First-principles data

LaY4 (R-3m) | r²SCAN+D3(BJ)-ATM | average DOS within approximately ±0.2 eV of the Fermi level 1.489 states/eV per atom
YNb2Ru3 (#123) | MS-B86bl | average DOS within approximately ±0.2 eV of the Fermi level 0.829 states/eV per atom